Ag2Cu2TiTe4 (I-42m), -0.75% biaxial strain in the (001) plane; DFT-r2SCAN; lowest zone-center optical phonon frequency (negative if imaginary): 44.62 1/cm
AgAlSeTe (I212121); DFT-PBEsol; electron effective mass: 0.11 mₑ